{"formula": "gaseous AsH2Br", "case": "name: bromoarsine", "xc": "binary-encounter-Bethe (BEB) theory on Hartree-Fock orbitals with an ωB97M-V threshold", "remark": "not checked against measurements", "peak total electron-impact ionization cross section [Å²]": 8.80, "electron energy at the peak of the ionization cross section [eV]": 59}
{"formula": "gaseous H2O2", "case": "name: hydrogen peroxide", "xc": "binary-encounter-Bethe (BEB) theory on Hartree-Fock orbitals with an ωB97M-V threshold", "peak total electron-impact ionization cross section [Å²]": 3.80}